DFT results

Task: estimate the PBEsol result for trigonal ordered Mg0.5Hg0.5S0.25Se0.75 (P3m1).
Answer: formation energy per atom -0.71 eV atom⁻¹

Task: estimate the PBEsol result for orthorhombic YBO2Se (Cmc21).
Answer: formation energy per atom -2.53 eV atom⁻¹

Q: What does SCAN+rVV10 give for HfTiGe (P4/nmm)?
A: The formation energy per atom is -0.75 eV atom⁻¹.

Q: What does vdW-DF-cx give for monoclinic Pb2BiNbO6 (C2/m) (remark: doubtful: it includes the strain energy of another functional's geometry)?
A: The formation energy per atom is -1.84 eV atom⁻¹.